When SrCaMg₈Ge₆ (I4/mmm, #139) is calculated with DFT-HSE06 (remark: doubtful: it includes the strain energy of another functional's geometry), the ΔE_mix vs. P4/mmm SrMg₄Ge₃ and P4/mmm CaMg₄Ge₃ is 0.840 meV per atom.